Calculated properties

MACE-MPA-0 (machine-learned potential) gives Ti5SnGa2O2 [Amm2] (remark: without LO-TO splitting) a top zone-centre optical mode of 412 cm-1.

r2SCAN gives K2N2Cl [C2/m] a d_min(K–first shell) of 2.745 Å and a d_max from K to its first coordination shell of 3.127 Å.

SevenNet-l3i5 (machine-learned potential) gives Ba2Mg6PbSi2 [Cm] an enthalpy of formation of -0.23 eV/atom.

MACE-MPA-0 (machine-learned potential) gives CsRb3Gd4S8 [R-3m] (at the lattice parameters of CsRb3Gd4Se8) a bulk modulus K of 24 GPa.

PBEsol+U predicts that LaCrCl2F4 [I4/mmm] (spins alternating (110) planes) (remark: doubtful: it includes the strain energy of another functional's geometry) has an energy relative to the FM-initialized state of -0.19 meV per Cr atom.

rSCAN predicts that Hg4SSe2Te [I-42m] has a calculated electronic band gap of 0.00 eV.

HSE06 predicts that Mg5Pd4Fe [P4/mmm] (remark: doubtful) has an electronic density of states near the Fermi level (within about 0.2 eV) of 0.262 states/eV per atom.

r2SCAN gives Sr6IrO [P-31m] an electronic density of states near the Fermi level (within about 0.2 eV) of 0.625 states/eV per atom.

N12 predicts that Sr2TiPtO6 [I4/m] has an atomic volume of 11.9 Å³ per atom.

r2SCAN gives La4Ag3Li [Pmm2] an atomic volume of 28.9 Å³ per atom.

revTPSS predicts that L21 Ni2CuSn has an electronic density of states near the Fermi level (within about 0.2 eV) of 0.540 states/eV per atom and an average Fermi velocity of 6.224 10⁵ m/s.

sX-LDA gives Bi3SbO2S4 [Cm] (under an applied pressure of 1.5 GPa) a calculated electronic band gap of 1.57 eV.

rMGGAC predicts that W2VS4Te2 [P3m1] has a magnetization M of 0.11 Bohr magnetons per atom.

PET-MAD-S 1.6 (machine-learned potential) predicts that MoRu8 [I4/mmm] has an enthalpy of formation of 0.10 eV/atom.

r2SCAN gives Ru2PtAl3 [Cmmm] an enthalpy of formation of -0.95 eV/atom.

EAM (force field) gives Fe3Co3Pd2 [P4mm] a bulk modulus K of 182 GPa.